DFT results

compound	space group	case	functional	remark	result	experiment
Sc6Al2CO	Fm-3m	silicon substitutional on aluminum, 1 out of 8	SG4	-	density of states within about 0.4 eV of the Fermi level 0.477 states/eV per atom	-
Pt (platinum)	I4/mmm	substitutional rhodium impurity, 1 out of 32	r2SCAN+SOC	-	density of states within about 0.4 eV of the Fermi level 1.036 states/eV per atom	-
InGa3	P4mm	cadmium substitutional on indium, 1 out of 8	HSE06	doubtful	density of states within about 0.4 eV of the Fermi level 0.353 states/eV per atom	-
Cd8S3Se5	P3m1	neutral vacancy on the cadmium sublattice (site 5 of 8), 48 atoms per supercell	PBEsol	doubtful: the moment doesn't fit the electron count, so bands are partly filled on this k-mesh	net spin moment of the cell 0.691 μB; largest spin moment on one atom 0.093 μB	-
Ca2Pt2Pd2P3	I-4m2	-	PBEsol	-	lowest optical phonon at the zone centre (negative if imaginary) 62.66 cm⁻¹	-
Li2CdSiS4(100)	I-4	thickness t = 5.6 Å	PBEsol	-	computed smallest direct gap 2.725 eV	bulk Li2CdSiS4 (orthorhombic, Pmn21): band gap 3.76 eV
Pd9AgSn2	P4/mmm	copper substitutional on palladium (site 2 of 4), 1 out of 18	r²SCAN	-	lattice constant c 11.98 Å; mean distance from the doped site to its 12 nearest neighbours 2.802 Å; change in volume per atom -0.571 %	-
KNaMg2Bi2	P4mm	germanium substitutional on bismuth (site 1 of 2), 1 out of 8	HSE06	doubtful	net spin moment of the cell 1 μB	-
AlAsS4	I-4	-	evGW0@r2SCAN	-	computed band gap 3.60 eV	-
PtTeCl2	P-1	-	SCAN+rVV10	-	formation energy -0.66 eV/atom	-
Pb2O3 (dilead trioxide)	Pnma	-	HSE06	-	formation energy -0.81 eV/atom	Pb2O3 (P21/c): formation enthalpy -491.7 kJ/mol (298 K)
TaNb3Mo4	P2/m	-	r²SCAN	-	volume 16.7 Å³/atom	-